Simulation summary

| Crystal | Space group | Case | Functional | Remark | Theoretical bandgap [eV] |
|---|---|---|---|---|---|
| PS3Sn | R-3 | uniaxial strain ε = -3% along [11-20] | r²SCAN+rVV10 | doubtful: the cells may differ in a second way, such as a distortion that only some of them made, so their differences needn't come from the stated change | 1.46 |
| AgFO4SZn | C2/c | at the lattice parameters of NaZnSO4F | evGW@r²SCAN | - | 6.56 |
| ScNiAs | F-43m | -1.5% biaxial strain in the (001) plane | r²SCAN | - | 0.51 |
| Li4MgN2 | R-3m | - | HSE | - | 1.10 |
| W2PtPd3 | Pmm2 | on the lattice of Nb2PtPd3 | HSE12s | - | 0.00 |
| VRh | Cmmm | - | DFT-LDA | - | 0.00 |
| O2SSc2 | P63/mmc | - | HSE | - | 3.24 |
| La5LiS8 | I-4 | - | HSE | - | 2.77 |